| compound | space group | theory | electron density of states mass [m_e] | effective density of conduction states at 300 K [per cm³] | distance to the next conduction band [eV] | hole mass [m_e] | hole density of states mass [m_e] | effective density of valence states at 300 K [per cm³] |
|---|---|---|---|---|---|---|---|---|
| orthorhombic Cu₂KBr₂Cl | No. 63 | r²SCAN+rVV10 | 0.37 | 5.6e+18 | 1.35 | 10 | 12 | 1e+21 |
| monoclinic CuSrNaS₂ | No. 13 | DFT (r2SCAN) | 0.55 | 1e+19 | 0.41 | 1.3 | 1.5 | 4.6e+19 |
| orthorhombic Ag₂Te₂O₅ | No. 46 | r²SCAN+rVV10 | 1.1 | 2.8e+19 | 0.21 | 1.3 | 1.9 | 6.8e+19 |
| rhombohedral PmBr₂F | No. 160 | r²SCAN+rVV10 | 1.1 | 2.8e+19 | 1.10 | 1.1 | 1.6 | 5.1e+19 |